CdTlBr3(001) surface (space group Pnma), 15.2 Å slab by PBEsol => EA 3.41 eV
AuAgCs8Br6 (space group Immm) by HSE06 => density 3.762 g/cm^3, ⟨d_NN⟩ 3.679 Å, a-axis lattice constant 10.47 Å, b lattice parameter 10.50 Å, cell length c 14.83 Å, mean bond length at the Au site for 6-fold coordination 3.731 Å
Ga3La(001) surface (space group C2/m), 20.8 Å slab by PBEsol => surface formation energy 1.07 J/m2
NiSi (space group C2/m) by OFR2 (remark: doubtful: it includes the strain energy of another functional's geometry) => formation energy per atom -0.41 eV atom⁻¹ [measured: NiSi (Pnma): formation enthalpy -89.6 kJ/mol (298 K)]
AlIn3N3P(010) surface (space group Cm), 3.6 Å slab by r²SCAN => surface formation energy 1.39 J/m2
ScYO3(10-11) surface (space group R-3), 4.5 Å slab by r²SCAN => ionization potential (IP) 4.08 eV
Zn3Cu2 (space group Fdd2) by HSEsol => DOS within ~0.2 eV of E_F 0.181 states/eV per atom
Ni5Fe2(11-20) surface (space group R-3m), 6.1 Å slab by EAM (force field) => surface formation energy 1.96 J/m2
Al9Y2Sr (space group R-3m), K_Sr defect, sublattice concentration 1/4 by PBEsol => DOS within ~0.4 eV of E_F 0.435 states/eV per atom
BiP (space group P2/m), neutral P vacancy, 32-atom cell by r²SCAN => DOS within ~0.4 eV of E_F 0.226 states/eV per atom
andalusite (Al2SiO5), Cr_Si defect, sublattice concentration 1/4 by HSE06 => calculated largest energy gap near the Fermi level 4.338 eV, calculated gap between the highest occupied and lowest unoccupied levels 4.338 eV, total spin moment per cell 2 μB, largest on-site spin moment 1.670 μB [measured: undoped Al2SiO5 (andalusite, Pnnm): band gap 9.2 eV (300 K, normal-incidence specular reflectance)]
ZnK3RbP2 (space group R3m) by PBEsol => atomic volume 34.4 Å³ per atom
IrAg2F6 (space group P-31m), neutral V_F defect, 27-site supercell by r²SCAN (remark: doubtful) => DOS within ~0.4 eV of E_F 0.292 states/eV per atom
AlCsTe2 (space group C2/c) by r²SCAN => formation energy per atom -1.02 eV atom⁻¹
CrTi2CN2 (space group Immm) by PBEsol => atomic volume 9.1 Å³ per atom
MnFeGa12 (space group Amm2), neutral Ga vacancy (next to 2 Fe and 9 Ga), 28-atom cell by OFR2 => DOS within ~0.4 eV of E_F 0.372 states/eV per atom
HfZrTiTe6 (space group P3m1) by r2SCAN+D3(BJ) => a-axis lattice constant 3.913 Å, cell length c 19.96 Å
ordered GaP0.5As0.5(010) surface (space group P21/m), 13.7 Å slab by HSE12 => EA 4.07 eV
ZnAuCa4(101) surface (space group P4/mmm), 10.5 Å slab by PBEsol => WF 2.71 eV
RuInPb (space group Imma) by GAM => atomic volume 24.2 Å³ per atom
TaFePb2O6(100) surface (space group I4/m), 11.2 Å slab by PBEsol (remark: not the ground state; doubtful: the gap is so narrow that the bands may be crossed or inverted) => calculated VBM–CBM gap 0.10 eV
stannite CdCu2SiTe4, Sb_Cu defect, sublattice concentration 1/8 by r²SCAN => calculated largest energy gap near the Fermi level 0.419 eV, calculated gap between the highest occupied and lowest unoccupied levels 0.419 eV
Ti4Sr5BaO14 (space group Cmmm) by r²SCAN => hole conductivity effective mass (directional harmonic mean) 1.345 m_0, energy relative to the composition-weighted average of Sr3Ti2O7 and Ba3Ti2O7 in their I4/mmm forms 2.643 meV atom⁻¹
Pd3Se2 (space group R32) by MS1 => DOS within ~0.2 eV of E_F 0.348 states/eV per atom
Cd4ZnTe5 (space group Cm), (010) surface, 4.5 Å film by r2SCAN+SOC (remark: doubtful: it includes the strain energy of another functional's geometry) => surface formation energy 0.23 J/m2
Pt3Co(100) surface (space group I4/mmm), 3.8 Å slab by r2SCAN+rVV10 => net magnetization 0.82 μ_B/atom
Sr3Ga3Al2 (space group P21/m), neutral Ga vacancy (9-fold site), 32-atom cell by HSE06 => DOS within ~0.4 eV of E_F 0.307 states/eV per atom
Sr4TiCoO8 (space group Cmmm), N substituting for O (next to 1 Co), 1 in 16 by HSE06 => ΔE_sub 4.37 eV
CuUPO(100) surface (space group P4/nmm), 3.7 Å slab by r²SCAN => net magnetization 0.50 μ_B/atom
ZrIn3 (space group I4/mmm), neutral H interstitial, 36-atom cell by HISS => DOS within ~0.4 eV of E_F 0.257 states/eV per atom
Zr3Se2Te4 (space group P-3m1), As substituting for Se, 1 in 8 by HSE06+D3(BJ) => ΔE_sub 1.74 eV
HfSn3S6Se2 (space group C2/m), neutral S-on-Se antisite, 24-atom cell by HSE06 => calculated largest energy gap near the Fermi level 1.298 eV, calculated gap between the highest occupied and lowest unoccupied levels 1.298 eV